Q: What does PET-MAD-S 1.6 (machine-learned potential) give for the (10-10) V2W7 surface [#164] (d_slab = 7.6 Å)?
A: The specific surface energy is 3.77 J m⁻².